First-principles data

DFT-r2SCAN gives Nb on CdSe(0001) an interfacial energy per unit area (γ_int) of -0.0327 J/m².
DFT-r2SCAN gives the BAs(001)/TiAl interface an interfacial energy per unit area (γ_int) of 0.941 J/m².
DFT-r2SCAN gives ScSi on ZnSe(001) an interfacial energy per unit area (γ_int) of -0.484 J/m².
DFT-r2SCAN predicts that the SiGe(100)/Sc interface has an interfacial energy per unit area (γ_int) of -2.59 J/m².
DFT-r2SCAN predicts that the Si(110)/IrO2 interface has an interfacial energy per unit area (γ_int) of -6.11 J/m².
DFT-r2SCAN gives the CdS(0001)/CaSi interface an interfacial energy per unit area (γ_int) of -1.11 J/m².
DFT-r2SCAN predicts that the GaP(100)/Ti2AlN interface has an interfacial energy per unit area (γ_int) of -0.413 J/m².
DFT-r2SCAN gives the InGaAs2(110)/PtSi interface an interfacial energy per unit area (γ_int) of 0.759 J/m².